Mg3Cd5Se16 [R-3]
functional: r2SCAN+rVV10
average volume per atom: 23.6 Å³ per atom